Simulation summary

Cu2O (space group Pn-3m), Mg on Cu's site next to Mg on Cu's site / HSE06 hybrid DFT (remark: the host may rearrange around Mg_Cu–Mg_Cu(0); the host may rearrange around Mg_Cu(-1)) / pairing energy (> 0 is attractive) for Fermi energy at the conduction band edge 1.45 eV
ordered Hf0.5Zr0.5O2 (space group Pc, No. 7), Sc_Hf-Sc_Hf associate, an ordered alloy / PBE0 (remark: the host may rearrange around Sc_Hf–Sc_Hf(+1); the host may rearrange around Sc_Hf(+1)) / pairing energy (> 0 is attractive) for Sc_Hf (q = 0) + Sc_Hf (q = +1) -> (Sc_Hf–Sc_Hf) (q = +1) 1.11 eV
α-quartz SiO2 (space group P3221), Hf on Si's site next to a vacancy of Si / PBE0 (remark: Hf_Si–v_Si can rearrange into a lower defect) / pairing energy (> 0 is attractive) for Hf_Si (q = 0) + V_Si (q = 0) -> (Hf_Si–V_Si) (q = 0) 2.41 eV
m-hafnium oxide, F_i-Lu_Hf associate / HSE06 hybrid DFT (remark: Lu_Hf–F_i(+1) can rearrange into a lower defect; the host may rearrange around Lu_Hf–F_i(+1); a lower state of Lu_Hf–F_i(+1) may be missing; Lu_Hf–F_i can rearrange into a lower defect; F_i(+1) can rearrange into a lower defect; F_i can rearrange into a lower defect) / pairing energy (> 0 is attractive) for Lu_Hf (q = 0) + F_i (q = +1) -> (Lu_Hf–F_i) (q = +1) 0.86 eV
zinc-blende GaAs (space group F-43m), Mg on Ga's site next to Te on As's site / HSE06 hybrid DFT / pairing energy (> 0 is attractive) for Mg_Ga (q = -1) + Te_As (q = +1) -> (Mg_Ga–Te_As) (q = 0) 0.46 eV
h-BN (space group P63/mmc), Mg on B's site next to interstitial H / PBE0 / pairing energy (> 0 is attractive) for Mg_B (q = 0) + H_i (q = +1) -> (Mg_B–H_i) (q = +1) 2.34 eV / pairing energy (> 0 is attractive) for Mg_B (q = -1) + H_i (q = +1) -> (Mg_B–H_i) (q = 0) 3.48 eV / pairing energy (> 0 is attractive) for Mg_B (q = -1) + H_i (q = -1) -> (Mg_B–H_i) (q = -2) -0.32 eV
ZnO (zinc oxide), V_Zn-Cl_O associate / HSE06 hybrid DFT / pairing energy (> 0 is attractive) for Cl_O (q = +1) + V_Zn (q = 0) -> (Cl_O–V_Zn) (q = +1) 1.30 eV / pairing energy (> 0 is attractive) for Cl_O (q = +1) + V_Zn (q = -1) -> (Cl_O–V_Zn) (q = 0) 1.63 eV / pairing energy (> 0 is attractive) for Cl_O (q = +1) + V_Zn (q = -2) -> (Cl_O–V_Zn) (q = -1) 1.95 eV
ZnSe (zinc selenide), V_Zn-In_Zn associate / HSE06 hybrid DFT / pairing energy (> 0 is attractive) for Fermi energy at mid-gap 0.85 eV / pairing energy (> 0 is attractive) for Fermi energy at the conduction band edge 0.85 eV / pairing energy (> 0 is attractive) for neutral pair from neutral constituents 2.39 eV